Mg3ZnO4 (Cm) | GGA-PBEsol | mean separation ⟨d⟩ between zinc and its 4 closest neighbors 1.988 angstrom | mean separation ⟨d⟩ between magnesium and its 4 closest neighbors 1.974 angstrom